amorphous InGaZnO4, O atom (neighbours Ga at 1.92 Å (which has 4 O), Ga at 1.94 Å (4 O), Zn at 1.99 Å (5 O), In at 2.28 Å (6 O); 2.47 Å from the defect) at an O vacancy (charge +2; the missing O was bonded to 2 In and 1 Ga; nearest metals Ga at 2.4 Å, In at 2.5 Å, In at 2.5 Å, Ga at 3.0 Å and Zn at 3.1 Å) by r2SCAN with half a core hole (remark: such values missed their lab check; a learned potential made the glass) -> O K-edge XANES onset shift (same atom, with defect minus without) -0.22 eV, centre-of-gravity shift of the O K-edge absorption spectrum with respect to the same atom in the defect-free cell 0.15 eV